Calculated properties

At the r²SCAN with a full core hole level, an O atom (neighbours In at 2.08 Å (which has 5 O), In at 2.18 Å (6 O), In at 2.20 Å (5 O)) in a-In2O3 (undefected host, quenched structure no. 1, broadening width 1 eV, energies corrected to reproduce the experimental peak in ZnO) (remark: not checked against measurements; a learned potential made the glass) shows an oxygen K-edge photoabsorption cross section at peak 1 of 2 of 1.14 Mb and an O K-edge absorption cross section at the 2nd of 2 peaks of 0.59 Mb.

At the r²SCAN+rVV10 level, a ferroelectric Pca2_1 Hf0.5Zr0.5O2(001) film sandwiched between Ti-terminated TiN(111) electrodes under short-circuit conditions (8 cation planes thick, ordered alloy, rock-salt TiN strained to fit the film, abrupt single-domain model, polarization counted from cubic fluorite, polarized from bottom to top, with one O moved from the film's outermost layer into the electrode at the bottom interface, one per 79 Å², neutral cell, planes counted from the interface that the polarization points away from) (remark: not checked against measurements; an electrode reconstructed; the vacancy moved or changed its form; the defect is spread over several sites; the film became distorted at an interface) shows a local band energy relative to EF in cation plane 1, with the defect minus without of 0.10 eV, a local band energy relative to EF in cation plane 2, with the defect minus without of 0.06 eV, a local band energy relative to EF in cation plane 3, with the defect minus without of 0.06 eV, a local band energy relative to EF in cation plane 4, with the defect minus without of 0.04 eV, a local band energy relative to EF in cation plane 5, with the defect minus without of 0.02 eV and a local band energy relative to EF in cation plane 6, with the defect minus without of 0.01 eV.